DFT results

According to r2SCAN, the Co1 Ni1 Si1 (110) surface (Pnma, #62) (5.9 Å film) has an E_surf of 2.1 J m⁻².
According to HSE06, the (010) surface of La2WMoC3 (Cm) (3.4 Å film) has a work function φ of 2.0 eV.
According to SevenNet-0 (machine-learned potential), H1 O1 Se1 Y1 (P2_1/m, #11) has an E_f of -2.0 eV atom⁻¹.
According to HSE06, perovskite YbVO3 (remark: doubtful) has a theoretical energy gap of 0.9 eV.